{"formula": "Rb2LuGaBrCl5", "sg": "P1", "xc": "PET-OMAD-S (machine-learned potential)", "remark": "doubtful", "elastic Debye temperature θD [K]": 170.6}
{"formula": "Co4NiTa", "sg": "F-43m", "xc": "PET-OMat-S (machine-learned potential)", "minimum optical phonon frequency ω_min at the Γ point (imaginary modes negative) [cm-1]": 74.49}
{"formula": "K2SbBr5", "sg": "C2", "xc": "DFT-PBEsol", "minimum optical phonon frequency ω_min at the Γ point (imaginary modes negative) [cm-1]": 11.24, "average ε∞": 3.360, "direction-averaged n(0)": 1.833}
{"formula": "AuY2LiO2Te2", "sg": "P-4m2", "xc": "DFT-PBEsol", "G_VRH [GPa]": 35.72, "Young's modulus (Voigt–Reuss–Hill average) [GPa]": 92.41, "c11 [GPa]": 144.4, "c12 [GPa]": 49.98, "c13 [GPa]": 48.31}
{"formula": "Ag3Cu2Mg3", "sg": "P-62m", "xc": "DFT-r2SCAN", "mean atomic volume [Å³/atom]": 17}
{"formula": "AlCu2Rh", "sg": "I4/mmm", "xc": "DFT-r2SCAN", "calculated energy gap [eV]": 0.0}
{"formula": "CsCl-type RhMn", "xc": "SevenNet-l3i5 (machine-learned potential)", "remark": "not the ground state", "highest Γ-point phonon frequency of the simulation cell [cm-1]": 189.6}
{"formula": "ordered SrRu2GeAs0.5P0.5", "sg": "Amm2", "case": "+2% biaxial strain in the (100) plane, other dimensions held", "xc": "HSEsol+SOC", "strain-induced change in total energy [meV per atom]": 9.824, "mean in-plane normal stress in the tension-positive convention [GPa]": 4.125}
{"formula": "ZnIrBa2O6", "sg": "Fm-3m", "case": "at 12 GPa", "xc": "DFT (LDA)", "remark": "not the ground state; doubtful", "mean atomic volume [Å³/atom]": 12}
{"formula": "AlGa2As2P", "sg": "Cm", "xc": "PET-OMAD-S+D3(BJ) (machine-learned potential)", "bulk modulus K [GPa]": 76}
{"formula": "alpha-beryllia", "case": "+2% uniaxial strain along [11-20]", "xc": "MACE-MPA-0 (machine-learned potential)", "strain-induced change in total energy [meV per atom]": 2.797, "σ (uniaxial, tension positive) [GPa]": 6.232}
{"formula": "ordered HfSn0.5Si0.5O4", "sg": "Cmm2", "xc": "DD-r²SCANH", "calculated energy gap [eV]": 5.7}
{"formula": "ZnAuPdZr", "sg": "F-43m", "xc": "WC", "electronic density of states near the Fermi level (within about 0.2 eV) [states/eV per atom]": 0.623, "average Fermi velocity [10⁵ m/s]": 5.024}
{"formula": "ordered K0.5Na0.5InIBr", "sg": "P2/m", "xc": "SCAN", "remark": "doubtful: it includes the strain energy of another functional's geometry", "formation enthalpy [eV atom⁻¹]": -1.2}
{"formula": "InScS2", "sg": "R-3m", "xc": "DFT-PBEsol", "bulk modulus K [GPa]": 54}
{"formula": "TaFeIrAl", "sg": "F-43m", "xc": "DFT-r2SCAN", "formation enthalpy [eV atom⁻¹]": -0.6}